DFT results

[PBEsol] cubic cesium silver chloride (Cs3AgCl4) (Pm-3m, cubic): ρ = 3.713 g/cm3, nearest-neighbor distance averaged over all atoms = 3.309 angstrom, unit-cell parameter a = 6.619 angstrom, average distance from Cs to its 6 nearest neighbors = 3.309 angstrom, average distance from Ag to its 6 nearest neighbors = 3.309 angstrom
[PBE] monoclinic CoFe2Mn2NiPt2 (C2/m, monoclinic): average distance from Ni to its 12 nearest neighbors = 2.654 angstrom, average distance from Mn to its 12 nearest neighbors = 2.654 angstrom
[PBEsol] hexagonal C2HfSi (P6_3mc, hexagonal), (10-10) surface, 14.6 Å slab: work function φ = 4.4 eV
[GLLB-SC] orthorhombic Sb2Se3 (Pnma, orthorhombic), two-dimensional (2D) nanosheet, 1 ML: calculated energy gap = 1.6 eV; vs measured: bulk Sb2Se3 (Pnma): band gap = 1.16 eV (indirect, optical absorption threshold)
[PW91] rhombohedral AlInPSb (R3m, rhombohedral), (11-20) surface, 6.5 Å slab: IP = 5.0 eV
[PBEsol] HfNi5 (F-43m), neutral Hf-on-Ni antisite (16-fold site), 24-atom cell: mean radial shift ⟨Δr⟩ of the defect's first neighbours (negative if inward) = 0.031 angstrom, largest displacement magnitude among host-lattice atoms = 0.149 angstrom
[PBE] orthorhombic titanium cobalt silicide (TiCoSi) (Pnma, orthorhombic), (100) surface, 12.2 Å slab: electronic density of states near the Fermi level (within about 0.2 eV) = 0.954 states/eV per atom
[PET-OMAD-S+D3(BJ) (machine-learned potential)] monoclinic CdS2Se2Zn3 (Cm, monoclinic), neutral vacancy on the S sublattice (next to 3 Cd and 1 Zn), +2.4% biaxial strain in the (11-20) plane of the ordered structure, 32-atom supercell, referenced to the pure elements: defect formation enthalpy ΔH_f = 2.9 eV